{"formula": "CsMg2Zn2As3", "sg": "No. 47", "xc": "r2SCAN meta-GGA", "effective mass of electrons [m₀]": 0.17}
{"formula": "Sr2In6Cd", "sg": "P-3m1", "xc": "r2SCAN meta-GGA", "density of states within about 0.2 eV of the Fermi energy [states/eV per atom]": 0.415}
{"formula": "NbCo4Pt", "sg": "F-43m", "case": "+1.5% biaxial strain in the (001) plane", "xc": "DFT-LDA", "volume per atom [Å³/atom]": 11.8}
{"formula": "MnPd5As", "sg": "No. 123", "case": "-2% equibiaxial strain in (001)", "xc": "GGA-PBEsol", "remark": "not the ground state", "volume per atom [Å³/atom]": 14.9}